crystal  symmetry  case  theory  remark  result
C14H12Br4  P-1, #2  under 1 GPa pressure  HSE06+D3  -  calculated band gap 3.22 eV
Mg2Se4Si  Fd-3m, #227  -  r2SCAN meta-GGA  -  elastic constant C44 43.29 GPa; Poisson's ratio (Hill average) 0.275; longitudinal speed of sound in a polycrystal 5.213 km/s; transverse speed of sound in a polycrystal 2.906 km/s; elastic Debye temperature 343.3 K
pyrite-type platinum diphosphide  Pa-3, #205  -  GGA-PBEsol  -  bulk modulus 197 GPa
AcAuO6Te  P312, #149  -  mBEEF  doubtful: the cells may be in different spin or electronic states, so their differences needn't come from the stated change  formation energy -1.60 eV/atom